{"formula": "Mg4SSe2Te", "sg": "Amm2", "xc": "DFT (LDA)", "remark": "without LO-TO splitting", "top optical phonon [cm⁻¹]": 325}
{"formula": "Sc3Y2N5", "sg": "I4/mmm", "xc": "PET-MAD-S 1.6 (machine-learned potential)", "remark": "without LO-TO splitting", "top optical phonon [cm⁻¹]": 638}
{"formula": "PbGe2SiO8", "sg": "P2", "xc": "DFT-PBEsol", "energy of formation [eV per atom]": -1.6}
{"formula": "Ta2CN", "sg": "Imm2", "case": "ordered Imm2 structure with 75% unlike-atom pairs", "xc": "DFT-PBEsol", "volume [Å³ per atom]": 11}